First-principles data

Formula & Symmetry & System & Method & Remark & Electron band mass [m_0] & experimental value \\
\hline
tellurium(II) iodide (TeI$_{2}$) & P4$_{2}$/mnm, #136 & - & r2SCAN+D3(BJ) & - & 0.56 & - \\
wurtzite gallium monophosphide & P6$_{3}$mc, #186 & - & PBEsol & - & 0.18 & GaP (F-43m): electron mass = 0.25 m_e (n-type, cyclotron mass, B along [100], pulsed-field cyclotron resonance) \\
Hf3ZrO8 & P1 & - & r2SCAN & - & 1.47 & - \\
rutile tin(IV) oxide & P4$_{2}$/mnm, #136 & under +3.38% shear between [100] and [001] & PBE & - & 0.17 & unstrained SnO2 (P42/mnm): electron mass = 0.3 m_e (density-of-states) \\
Ga$_{2}$Al$_{2}$P$_{3}$As & Pm, #6 & +3.6% uniaxial strain parallel to [100] & PBEsol & - & 0.32 & - \\
SnSi$_{3}$S$_{8}$ & C2, #5 & under +1.8% shear between [010] and [001] & PBE & - & 0.61 & - \\
Au2Al2Se3Te & C2 & - & PBE & - & 0.13 & - \\
Ge3SiO8 & Cmmm & - & LDA & - & 0.26 & - \\
ZnBi$_{2}$Te$_{4}$ & - & atomically thin sheet, in-plane strain: +1.2%, biaxial & GLLB-SC & - & 0.25 & - \\
SnSiO$_{4}$ & C2, #5 & +0.8% uniaxial strain parallel to [010] & PBEsol & - & 0.64 & - \\
10H-zinc(II) sulfide & P6$_{3}$mc, #186 & - & PBE & - & 0.17 & ZnS (phase not stated): electron mass = 0.28 m_e (at Γ) \\
InAlSe$_{3}$ & Cm, #8 & - & PBEsol & - & 0.14 & - \\
cubic caesium lead fluoride & - & - & PBEsol & - & 0.41 & - \\
GeZrO$_{4}$ & P2$_{1}$/m, #11 & +2% uniaxial strain parallel to [010] & PBEsol & - & 1.05 & - \\
Sr$_{2}$In$_{2}$O$_{5}$ & Ima2, #46 & using the Ba$_{2}$In$_{2}$O$_{5}$ cell parameters & r2SCAN & - & 0.28 & - \\
tin(II) oxide (SnO) & - & atomically thin sheet, using the PbO cell parameters & PBE & - & 0.51 & - \\
hafnium zirconate (HfZrO$_{4}$) & Pc, #7 & -1% biaxial strain parallel to (100) & LDA & doubtful & 1.46 & - \\
indium digermanate (In$_{2}$Ge$_{2}$O$_{7}$) & Fd$\bar{3}$m, #227 & -2% biaxial strain parallel to (001) & r2SCAN & - & 0.23 & - \\
Sn$_{6}$C$_{5}$Ge & P31m, #157 & - & r2SCAN & - & 0.06 & - \\
Ge$_{2}$ZrTiO$_{8}$ & P2, #3 & +0.75% biaxial strain parallel to (001) & PBE & - & 1.79 & - \\
PbMgSSe & P$\bar{6}$m2, #187 & using the PbCdSSe cell parameters & PBE+D3(BJ) & - & 0.40 & - \\
lead dichloride (PbCl$_{2}$) & - & atomically thin sheet & PBE & - & 0.43 & - \\
GeY$_{2}$Sb$_{2}$Te$_{7}$ & P3m1, #156 & - & rVV10 & - & 0.40 & - \\
GaIn$_{3}$O$_{6}$ & Cm, #8 & +1.6% biaxial strain parallel to (001) & LDA & - & 0.16 & - \\